Calculated properties

| crystal | case | functional | remark | result |
|---|---|---|---|---|
| gaseous Mn(EtCp)2 | name: bis(ethylcyclopentadienyl)manganese | G0W0@ωB97X-D3(BJ)//ωB97X-D3(BJ) | not checked against measurements; a ground state's spin is unsure | binding energy of occupied level 25 (counted from the highest, with levels of like energy grouped) 24.6 eV; binding energy of occupied level 26 (counted from the highest, with levels of like energy grouped) 26.8 eV |
| surface reaction RuH2(PF3)3_ads → RuH(PF3)3_ads + H_ads on RuAl(110), Al/Ru termination | - | optB88-vdW//rev-vdW-DF2 | this method puts whole depositions too far uphill | reaction energy (each species adsorbed separately) -0.26 eV |
| O2/ZrN(100) adsorption system with a bare substrate | coverage 0.73 per nm², intact | r²SCAN+rVV10 | the program warned about an electronic state | deformation energy of the surface 0.93 eV; deformation energy of the adsorbate 1.23 eV; interaction energy of the deformed adsorbate and surface -6.26 eV; nonlocal dispersion term of the adsorption energy -0.10 eV; zero-point energy change on adsorption 0.05 eV; highest harmonic wavenumber of the adsorbate 909 cm-1 |
| amorphous indium gallium zinc oxide with an atomic ratio of In:Ga:Zn = 2:3:1 | Ga atom (bonded to 4 O; 3.72 Å from the defect) at interstitial H (charge -1; as a hydroxyl; nearest metals Ga at 2.3 Å, Ga at 2.3 Å, Ga at 2.7 Å, In at 2.8 Å and In at 2.9 Å) | DFT-r2SCAN | not checked against measurements; a learned potential made the glass; metals trap two of the electrons, and in HSE06 such forms are almost never as stable as charge +1; without the cell's charged background, about 0.2 eV higher per unit of positive charge; with the core hole its sign may differ | initial-state Ga 1s binding-energy shift (relative to its element's mean in the defect-free film) 0.41 eV; initial-state Ga 1s binding-energy shift (relative to the same atom without the defect) 0.10 eV |